First-principles data

wurtzite ZnO(10-10) bearing 11.9 F per nm² after fluorination, surface F atom (bonded to 3 Zn; 3.0 Å below the adsorbate-free surface's top heavy atom; one of 2 alike) beside reacted BCl3 (split into BCl2 (on O) and Cl (on Zn)), coverage 0.75 per nm²
functional: r2SCAN+rVV10
remark: the surface is metastable, as it has a lower form; other products may be lower
shortest bond length F-Zn: 1.98 Å
longest bond length F-Zn: 2.14 Å